First-principles data

With r2SCAN+SOC, we obtain for TaTiWMo (space group P4mm) a formation energy from the elements of -0.04 eV/atom.
With PET-OMat-S (machine-learned potential), we obtain for tetragonal VPd₂Zn (space group P4/mmm, no. 123) a formation energy from the elements of -0.37 eV/atom.
With optB88-vdW, we obtain for orthorhombic InAlPSb (space group Pmc2₁, no. 26) a formation energy from the elements of -0.25 eV/atom.
Calculations on orthorhombic RbK₃Br₄F₄ (space group Amm2, no. 38) with PBEsol yield a formation energy from the elements of -1.89 eV/atom.
With PBEsol, we obtain for PbNb2O6 (space group C2/m) a formation energy from the elements of -2.47 eV/atom.
With PBEsol, we obtain for orthorhombic VNi₅ (space group Cmmm, no. 65) a formation energy from the elements of -0.18 eV/atom.
Calculations on tetragonal AgGaGe₅ (space group P4/mmm, no. 123) with LDA (remark: doubtful: it includes the strain energy of another functional's geometry) yield a formation energy from the elements of 0.32 eV/atom.
Calculations on tetragonal BaZn₂Sb (space group P4mm, no. 99) with r2SCAN yield a formation energy from the elements of -0.29 eV/atom.
With vdW-DF2, we obtain for V4C3 (space group C2/m) (remark: doubtful: it includes the strain energy of another functional's geometry) a formation energy from the elements of -0.43 eV/atom.
Calculations on orthorhombic Ca₂SnS₃ (space group Immm, no. 71) with r2SCAN yield a formation energy from the elements of -1.77 eV/atom.
Calculations on triclinic KNaTeBrCl₅ (space group P1, no. 1) with r2SCAN yield a formation energy from the elements of -1.35 eV/atom.
With r2SCAN, we obtain for tetragonal TiRhNi₂ (space group I4/mmm, no. 139) a formation energy from the elements of -0.48 eV/atom.
Calculations on monoclinic Li₂InBiTe₄ (space group P2/m, no. 10) with AM05 yield a formation energy from the elements of -0.50 eV/atom.
With r2SCAN, we obtain for YPd5Ga (space group P4/mmm) a formation energy from the elements of -0.74 eV/atom.
With r2SCAN+rVV10, we obtain for triclinic Cs₂Hg₃Pb₂S₈ (space group P1̄, no. 2) (remark: doubtful: it includes the strain energy of another functional's geometry) a formation energy from the elements of -0.55 eV/atom.
Calculations on monoclinic CsRb₃K₂Tl₂Te₄ (space group Pm, no. 6) with r2SCAN+SOC yield a formation energy from the elements of -0.95 eV/atom.
With LDA, we obtain for tetragonal InZnGaAl₂ (space group I4mm, no. 107) (remark: doubtful: it includes the strain energy of another functional's geometry) a formation energy from the elements of 0.05 eV/atom.
With r2SCAN+D3(BJ), we obtain for tetragonal KHBr₂ (space group I4/mcm, no. 140) a formation energy from the elements of -1.30 eV/atom.
With r2SCAN+rVV10, we obtain for rhombohedral Ca₂Rh₃Co (space group R3̄m, no. 166) a formation energy from the elements of -0.31 eV/atom.
Calculations on monoclinic Cd₂AuAg₆Zn₃ (space group C2/m, no. 12) with PET-OMat-S (machine-learned potential) yield a formation energy from the elements of -0.06 eV/atom.
With SevenNet-l3i5 (machine-learned potential), we obtain for tetragonal sodium tetrafluoroaurate (space group I4/mcm, no. 140) a formation energy from the elements of -1.75 eV/atom.
Calculations on trigonal Cd₃HgZn₂Te₆ (space group P3m1, no. 156) with HSE06 yield a formation energy from the elements of -0.54 eV/atom.
With LDA+SOC, we obtain for tetragonal RbNaMg₂P₂ (space group P4mm, no. 99) a formation energy from the elements of -0.64 eV/atom.
Calculations on orthorhombic strontium metatantalate (space group Pbam, no. 55) with PBEsol yield a formation energy from the elements of -3.06 eV/atom.
Calculations on hexagonal CoAl₂Si (space group P6₃/mmc, no. 194) with PBEsol yield a formation energy from the elements of -0.34 eV/atom.
With r2SCAN, we obtain for Ta3Zr2CN4 (space group P3m1) a formation energy from the elements of -1.16 eV/atom.
Calculations on tetragonal V₃Mo₂Pd (space group P4/mmm, no. 123) with PET-MAD-S 1.6 (machine-learned potential) yield a formation energy from the elements of -0.17 eV/atom.
Calculations on tetragonal LaWN₂ (space group P4/mmm, no. 123) with PBEsol yield a formation energy from the elements of -1.16 eV/atom.
Calculations on Ni2GaAl (space group P63/mmc) with LDA (remark: doubtful: it includes the strain energy of another functional's geometry) yield a formation energy from the elements of -0.51 eV/atom.
With LDA, we obtain for Ba3Se2Te (space group P-3m1) a formation energy from the elements of -1.97 eV/atom.
Calculations on TiAg5 (space group P-62m) with PBEsol yield a formation energy from the elements of 0.04 eV/atom.
Calculations on In2Ga2NAs3 (space group P3m1) with HSE06 yield a formation energy from the elements of -0.02 eV/atom.